Compound & Space group & System & Method & Remark & Result \\
\hline
V4WIr5 & P4/mmm & - & vdW-DF3-opt2 & doubtful: it includes the strain energy of another functional's geometry & enthalpy of formation -0.46 eV per atom \\
BiPb3Ru2 & C2/m, No. 12 & - & PET-MAD-S 1.6 (machine-learned potential) & doubtful & elastic Debye temperature θD 193.3 K \\
Mg5Y & R32, No. 155 & - & r2SCAN meta-GGA & - & density of states N(E) averaged over approximately EF ± 0.2 eV 0.585 states/eV per atom \\
Mo6Nb2W3 & C2/m, No. 12 & - & r2SCAN meta-GGA & - & min. internuclear distance 2.702 Å \\
BGa2LaRu2 & P4/mmm, No. 123 & Cd_Ga, site fraction 1/8 & TM & doubtful: it includes the strain energy of another functional's geometry & ΔE_sub 1.38 eV \\
CdNa2O4Ti & I-4, No. 82 & N_O, site fraction 1/16 & DFT (PBEsol) & doubtful & theoretical largest energy gap near the Fermi level 1.627 eV \\
ScPd2Pb & Fm-3m & (110) surface, 7.0 Å film & r2SCAN meta-GGA & - & density of states N(E) averaged over approximately EF ± 0.2 eV 0.485 states/eV per atom \\
AgCu5Ni & R3m, No. 160 & - & EAM (force field) & - & Voigt–Reuss–Hill shear modulus 30.43 GPa; Young's modulus (Voigt–Reuss–Hill average) 84.25 GPa; c11 163.7 GPa; c12 94.80 GPa; c13 87.94 GPa; c33 234.5 GPa \\